Simulation summary

compound; symmetry; case; theory; remark; result
Sr₂Bi; I4/mmm, #139; mobile electrons; r2SCAN + SOC; The undoped crystal's own electrons and holes change the coefficient by 10 μV/K or more up to 10²⁰ per cm³ at 300 K, up to 10²¹ at 600 K and up to 10²¹ at 900 K, and the second set's often at heavier doping and lower temperature too. Those values, of which some even have their sign reversed, hang on the overlap, and on giving electrons and holes the same relaxation time. r2SCAN can close a real gap. HSE06 gives these bands no gap; "Seebeck coefficient at 600 K (doping 1e+18 per cm³) 2 μV/K; Seebeck coefficient at 600 K (doping 1e+19 per cm³) 1 μV/K; Seebeck coefficient at 600 K (doping 1e+20 per cm³) -6 μV/K; Seebeck coefficient at 600 K (doping 1e+21 per cm³) -42 μV/K"
Na₃Co(CO₃)₂Cl; Fd3̄, #203; -; r2SCAN+U and HSE06; -; static permittivity 5.8
ordered FeSe₀.₅S₁.₅; Pm, #6; -; r2SCAN; signs depend on the cell's orientation; "piezoelectric stress coefficient (e31) 0.02 C/m²; piezoelectric stress coefficient (e32) -0.01 C/m²; piezoelectric stress coefficient (e33) -0.18 C/m²; piezoelectric stress coefficient (e35) 0.06 C/m²"
KNaGdTaO₅; P4/nmm, #129; -; r2SCAN and HSE06; -; highest polar longitudinal frequency 845 cm-1